Simulation summary

The F–Ti complex (F_O–Ti_Mg) in B1 MgO (charge 0, spin 3/2, about Cs symmetry, nucleus: O with 5 Mg at 2.00 to 2.11 Å and 1 Ti at 2.22 Å, 2.22 Å from the atom with the most spin, mean of 2 alike) was studied in HSE06, where its isotropic ¹⁷O HFCC equals -6.92 MHz, its A_dip(¹⁷O) (A∥ = A_iso + 2A_dip) equals 1.61 MHz, its nuclear quadrupole coupling constant of ¹⁷O equals -0.22 MHz, its η equals 0.67, its atomic spin population (Voronoi partitioning) equals 0.083 electrons and its local s-channel spin population (PAW-sphere projection) equals 0.002 electrons.
Mn replacing Al in corundum (Al₂O₃) (charge +1, spin 3/2, about C3 symmetry, nucleus: O with 1 Mn at 1.87 Å and 3 Al at 1.88 to 2.02 Å, 1.87 Å from the atom with the most spin, mean of 3 alike) was studied in DD-PBE0 on HSE06 geometries, where its isotropic ¹⁷O HFCC equals 0.36 MHz, its A_dip(¹⁷O) (A∥ = A_iso + 2A_dip) equals 3.81 MHz, its nuclear quadrupole coupling constant of ¹⁷O equals -4.20 MHz and its atomic spin population (Voronoi partitioning) equals 0.013 electrons.
Within r2SCAN on HSE06 geometries, Bi on Hf's site in monoclinic HfO2 (space group P21/c) (charge 0, spin 1/2, about C1 symmetry, nucleus: O with 2 Hf at 2.02 to 2.12 Å and 1 Bi at 2.12 Å, 2.12 Å from the atom with the most spin) (remark: this charge is never the stable one; in a test radical the isotropic part was over 25% off the all-electron value) is found to have an isotropic ¹⁷O HFCC of -44.2 MHz and an A_dip(¹⁷O) (A∥ = A_iso + 2A_dip) of -18.7 MHz.
Within PBEsol on HSE06 geometries, Si on Ga's site next to Ti on Ga's site in beta-Ga2O3 (space group C2/m) (charge +1, spin 1/2, on the Ga site with 4 O at a mean 1.84 Å and the Ga site with 6 O at a mean 2.00 Å, about Cs symmetry, nucleus: O with 2 Ga at 1.85 Å and 1 Ti at 1.96 Å, 1.96 Å from the atom with the most spin) is found to have an isotropic ¹⁷O HFCC of 1.63 MHz, an A_dip(¹⁷O) (A∥ = A_iso + 2A_dip) of 0.93 MHz, a nuclear quadrupole coupling constant of ¹⁷O of 4.66 MHz and an atomic spin population (Voronoi partitioning) of -0.006 electrons.
The Y–H complex (Y_Hf–Hᵢ) in zircon-type HfSiO₄ (charge -1, spin 1/2, about C1 symmetry, nucleus: O with 1 Si at 1.63 Å, 1 Hf at 2.09 Å and 1 Y at 2.41 Å, 1.9 Å from the atom with the most spin) was studied in HSE06 (remark: this charge is never the stable one), where its isotropic ¹⁷O HFCC equals -59.4 MHz, its A_dip(¹⁷O) (A∥ = A_iso + 2A_dip) equals -24.0 MHz, its nuclear quadrupole coupling constant of ¹⁷O equals -3.25 MHz, its η equals 0.28, its atomic spin population (Voronoi partitioning) equals 0.136 electrons and its local s-channel spin population (PAW-sphere projection) equals 0.008 electrons.
Within HSE06, Cr replacing Ge in rutile GeO₂ (charge -1, spin 3/2, about D2h symmetry, nucleus: O with 3 Ge at 1.87 to 1.92 Å, 3.94 Å from the atom with the most spin, mean of 8 alike) is found to have an isotropic ¹⁷O HFCC of -0.37 MHz, an A_dip(¹⁷O) (A∥ = A_iso + 2A_dip) of -0.20 MHz, a nuclear quadrupole coupling constant of ¹⁷O of 7.99 MHz, a η of 0.04, an atomic spin population (Voronoi partitioning) of 0.001 electrons and a p contribution to the site's PAW-sphere spin magnetisation of 0.001 electrons.
Ag replacing Sn in tetragonal rutile SnO₂ (charge -1, spin 1, about D2h symmetry, nucleus: O with 3 Sn at 2.04 to 2.08 Å, 4.69 Å from the atom with the most spin, mean of 2 alike) was studied in r2SCAN on HSE06 geometries (remark: in a test radical the isotropic part was over 25% off the all-electron value), where its isotropic ¹⁷O HFCC equals -7.12 MHz and its A_dip(¹⁷O) (A∥ = A_iso + 2A_dip) equals -1.56 MHz.
Within DD-PBE0 on HSE06 geometries, the F–Ti complex (F_O–Ti_Hf) in HfZrO₄ (hafnium zirconium oxide) (space group Pc) (polar orthorhombic phase, Hf and Zr in alternate (001) planes, charge +2, spin 1/2, on the O site with 1 Hf and 2 Zr at a mean 2.11 Å, about C1 symmetry, nucleus: O with 2 Hf at 2.06 to 2.11 Å and 1 Zr at 2.19 Å, 2.78 Å from the atom with the most spin) is found to have an isotropic ¹⁷O HFCC of -4.26 MHz, an A_dip(¹⁷O) (A∥ = A_iso + 2A_dip) of -4.81 MHz, a nuclear quadrupole coupling constant of ¹⁷O of 0.99 MHz and an atomic spin population (Voronoi partitioning) of 0.027 electrons.
The N–Ti complex (N_O–Ti_In) in bixbyite In₂O₃ (charge +3, spin 1/2, on the In site with 6 O at a mean 2.19 Å, about C1 symmetry, nucleus: O with 4 In at 2.11 to 2.27 Å, 3.41 Å from the atom with the most spin) was studied in DD-PBE0 on HSE06 geometries, where its isotropic ¹⁷O HFCC equals -2.66 MHz, its A_dip(¹⁷O) (A∥ = A_iso + 2A_dip) equals -2.38 MHz, its nuclear quadrupole coupling constant of ¹⁷O equals 1.96 MHz and its atomic spin population (Voronoi partitioning) equals 0.013 electrons.
Within PBEsol on HSE06 geometries, S replacing O in B4 ZnO (charge +1, spin 1/2, about C1 symmetry, nucleus: O with 4 Zn at 1.96 to 1.98 Å, 3.24 Å from the atom with the most spin) (remark: this charge is never the stable one; not fully relaxed; probably depends on the cell's size; sensitive to the k-mesh; rough, as it's sensitive to the k-mesh) is found to have an isotropic ¹⁷O HFCC of -0.68 MHz and an A_dip(¹⁷O) (A∥ = A_iso + 2A_dip) of -2.70 MHz.
The As–Ga complex (As_Si–Ga_Si) in quartz (SiO₂) (space group P3₂21) (charge -1, spin 1/2, about C1 symmetry, nucleus: O with 1 Si at 1.62 Å and 1 As at 1.88 Å, 1.88 Å from the atom with the most spin) was studied in DD-PBE0 on HSE06 geometries (remark: this charge is never the stable one), where its isotropic ¹⁷O HFCC equals -107 MHz, its A_dip(¹⁷O) (A∥ = A_iso + 2A_dip) equals -45.2 MHz and its atomic spin population (Voronoi partitioning) equals 0.255 electrons.
Zn on Y's site in cubic Y2O3 (space group Ia-3) (charge -2, spin 1/2, on the Y site with 6 O at a mean 2.28 Å, about C1 symmetry, nucleus: O with 1 Zn at 2.01 Å and 3 Y at 2.23 to 2.29 Å, 2.01 Å from the atom with the most spin) was studied in DD-PBE0 on HSE06 geometries (remark: this charge is never the stable one), where its isotropic ¹⁷O HFCC equals -57.4 MHz, its A_dip(¹⁷O) (A∥ = A_iso + 2A_dip) equals -9.85 MHz, its nuclear quadrupole coupling constant of ¹⁷O equals -2.14 MHz and its atomic spin population (Voronoi partitioning) equals 0.071 electrons.
Within PBEsol on HSE06 geometries, Pd replacing Zr in monoclinic ZrO₂ (charge +2, spin 1, about C1 symmetry, nucleus: O with 3 Zr at 2.06 to 2.14 Å, 4.75 Å from the atom with the most spin) (remark: a lower, rearranged state exists) is found to have an isotropic ¹⁷O HFCC of -3.00 MHz, an A_dip(¹⁷O) (A∥ = A_iso + 2A_dip) of -7.29 MHz and an atomic spin population (Voronoi partitioning) of 0.096 electrons.
Within r2SCAN on HSE06 geometries, O on N's site next to a vacancy of N in BN (space group F-43m) (charge +1, spin 1/2, about Cs symmetry, nucleus: O with 3 B at 1.54 to 1.55 Å, part of the defect, 2.27 Å from the atom with the most spin) (remark: this charge is never the stable one; in a test radical the isotropic part was over 25% off the all-electron value) is found to have an isotropic ¹⁷O HFCC of -38.0 MHz and an A_dip(¹⁷O) (A∥ = A_iso + 2A_dip) of -4.94 MHz.
Within r2SCAN on HSE06 geometries, Fe replacing La in hexagonal La₂O₃ (space group P3̄m1) (charge +2, spin 7/2, about Cs symmetry, nucleus: O with 1 Fe at 1.91 Å and 3 La at 2.48 to 2.62 Å, 1.91 Å from the atom with the most spin, mean of 2 alike) (remark: in a test radical the isotropic part was over 25% off the all-electron value) is found to have an isotropic ¹⁷O HFCC of -8.73 MHz and an A_dip(¹⁷O) (A∥ = A_iso + 2A_dip) of -0.96 MHz.
Co replacing Ga in InGaZnO₄ (indium gallium zinc oxide) (space group P2/m) (Ga and Zn ordered in rows, charge -1, spin 3/2, about Cs symmetry, nucleus: O with 1 Co at 2.02 Å and 3 In at 2.16 to 2.19 Å, 2.02 Å from the atom with the most spin) was studied in HSE06, where its isotropic ¹⁷O HFCC equals -14.7 MHz, its A_dip(¹⁷O) (A∥ = A_iso + 2A_dip) equals -2.09 MHz, its nuclear quadrupole coupling constant of ¹⁷O equals 0.56 MHz, its η equals 0.77, its atomic spin population (Voronoi partitioning) equals 0.047 electrons and its local s-channel spin population (PAW-sphere projection) equals 0.005 electrons.
The Ga–vacancy complex (Ga_Ti–V_O) in rutile TiO₂ (charge +2, spin 1/2, about C1 symmetry, nucleus: O with 1 Ga at 2.02 Å and 2 Ti at 2.14 to 2.18 Å, with the most spin) was studied in HSE06, where its isotropic ¹⁷O HFCC equals -54.0 MHz, its A_dip(¹⁷O) (A∥ = A_iso + 2A_dip) equals -132 MHz, its nuclear quadrupole coupling constant of ¹⁷O equals -13.8 MHz, its η equals 0.21, its atomic spin population (Voronoi partitioning) equals 0.898 electrons and its local s-channel spin population (PAW-sphere projection) equals 0.013 electrons.